According to r2SCAN+rVV10, wurtzite AlN with 8.33% Y on the cation sublattice ((0001) film at 0% biaxial strain, one quasi-random Al44Y4N48 cell) (remark: not checked against measurements) has a static dielectric constant perpendicular to c at fixed strain of 8.45 and a clamped static relative permittivity along the c axis of 10.26.